compound, symmetry, system, theory, remark, result
HfSeTe, Cm, "freestanding sheet, 1 ML", HSE06+D3(BJ), -, ionization potential 5.10 eV
MgHgZnS3, P3m1, "Bi substituting for Hg (site 2 of 2), 1 in 8", HSE06, "doubtful: a missing or small moment may come from starting with too little spin, or none", calculated widest gap near the Fermi level 1.617 eV; calculated gap between filled and empty levels 0.000 eV; net spin moment of the cell 0.000 μB; largest spin moment on one atom 0.000 μB
NbWIrO9, P3, "neutral O interstitial, 36-atom cell, from the pure elements", r²SCAN, -, formation energy 1.20 eV
YAu8Al2, C2/m, "(110) surface, 12.1 Å film", SG4, doubtful: it includes the strain energy of another functional's geometry, surface energy 1.43 J/m²
MgCd2SSe2, Imm2, "As substituting for Se, 1 in 10", r²SCAN, -, substitution energy 2.45 eV
(11-20) CaAl2Si2-type BaMg2As2 surface, P-3m1, 11.2 Å slab, HSE12s+SOC, -, calculated band gap 1.60 eV
(110) TiNb3 surface, Fm-3m, 13.8 Å slab, r²SCAN+SOC, -, work function 4.54 eV
PdAuSb2, P-3m1, -, MACE-MPA-0 (machine-learned potential), -, elastic constant C44 20.66 GPa; Poisson's ratio (Hill average) 0.390; longitudinal speed of sound in a polycrystal 3.358 km/s; transverse speed of sound in a polycrystal 1.427 km/s; elastic Debye temperature 169.4 K
Ta4PtNi, P4/mcc, -, BEEF-vdW, -, density of states within about 0.4 eV of the Fermi level 0.904 states/eV per atom
TiMo3S6Se2, Pmm2, "neutral point defect v(Mo) (next to 6 S), 24-atom supercell, referenced to the pure elements", PET-OMAD-S (machine-learned potential), doubtful: it includes the strain energy of another functional's geometry, formation energy 4.81 eV
(010) BeGeN2 surface, Pna2_1, 14.8 Å slab, optB86b-vdW, -, electron affinity 3.50 eV
(100) Nb8V2Mo surface, C2/m, 15.1 Å slab, r²SCAN+SOC, -, work function 4.01 eV
Pt2Pd3Zn2, C2/m, -, HSE06, doubtful: it includes the strain energy of another functional's geometry, formation energy -0.45 eV per atom
Ir3RhIn4, I4/mmm, "neutral point defect N(i), 32-atom supercell", LDA, -, density of states within about 0.4 eV of the Fermi level 0.526 states/eV per atom
Sc2S3, Fddd, "point defect Mo(Sc) (site 1 of 2), 1 in every 16 substituted", N12, doubtful: it includes the strain energy of another functional's geometry, substitution energy 4.02 eV
RbMgBi, P4/nmm, -, PBEsol, -, calculated widest gap near the Fermi level 0.370 eV; calculated gap between filled and empty levels 0.370 eV